DFT results

compound; symmetry; case; functional; remark; result
Al8Cu4Np; #139; under biaxial strain of +4.5% in the (001) plane; DFT (LDA); doubtful: the result may have an error that comes from the set-up or the analysis; highest spin magnetic moment among all atomic sites 3.675 Bohr magnetons
γ-molybdenum monocarbide; -; under uniaxial strain of +2% in the [1-100] direction; MACE-MPA-0 (machine-learned potential); -; atomic volume 10.4 Å³/atom
Sn2InPd9; #123; -; DFT-r2SCAN; doubtful: two programs disagree under PBEsol; n at 193 nm 1.391
B6As5Sb; Pm; -; DFT-HSE06; -; "a 5.945 Å; length of lattice vector b 3.428 Å; cell parameter along the c axis 8.401 Å; density ρ 5.444 g cm⁻³; average nearest-neighbor distance 2.072 Å; lattice parameter β (conventional cell) 90.03 degrees"
CdPt3Mg4; #123; -; PET-OMat-S (machine-learned potential); without LO-TO splitting; ω_max(Γ) 305 cm-1
Ni7CoSi2Ge2; #6; (010) plane strained biaxially by +2%, remaining dimensions unchanged; DFT-r2SCAN; -; "average nearest-neighbor distance 2.341 Å; minimum distance from Ge to its nearest neighbors 2.354 Å; longest Ge–X distance (X = first-shell neighbor) 2.870 Å"
SiGe; #186; -; DFT-r2SCAN; -; "Voigt–Reuss–Hill shear modulus 63.75 GPa; VRH Young's modulus 152.8 GPa; C11 176.5 GPa; C12 45.60 GPa; C13 30.73 GPa"
TaPt5; C2/m; -; DFT (LDA); -; atomic volume 15.0 Å³/atom
Ge5S4Se; #87; -; DFT-PBEsol; -; theoretical E_gap 0.00 eV
ZrP2O6Cl2; #164; -; HSE06+D3(BJ); -; theoretical E_gap 5.75 eV
Al2Nb3; #127; at p = 5 GPa; MS2; -; density of states within about 0.2 eV of the Fermi energy 0.382 states/eV per atom
Fe8Nb3Ta; #160; non-spin-polarized; DFT-HSE06; doubtful: the cells may differ in a second way, such as a distortion that only some of them made, so their differences needn't come from the stated change; atomic volume 12.3 Å³/atom
SiAsS3; #12; -; TASK; -; "absorption edge at α = 10 μm⁻¹ 2.635 eV; optical reflectance for 589 nm light 26.96 %; n at 589 nm 3.160; k at 589 nm 0.000; n at 193 nm 1.382; k at 193 nm 1.235"
SbP5; #8; under biaxial strain of -3% in the (001) plane; r2SCAN+D3(BJ); -; "a 12.74 Å; length of lattice vector b 3.382 Å; cell parameter along the c axis 5.636 Å; density ρ 3.912 g cm⁻³; average nearest-neighbor distance 2.278 Å; minimum distance from Sb to its nearest neighbors 2.510 Å"
Hf3NbSe8; P-6m2; on the lattice of Mo3NbSe8; MS-PBEl; -; density of states within about 0.4 eV of the Fermi energy 0.426 states/eV per atom
calcium selenite (CaSeO3); #14; under biaxial strain of -0.75% in the (010) plane; MACE-MPA-0 (machine-learned potential); -; atomic volume 14.9 Å³/atom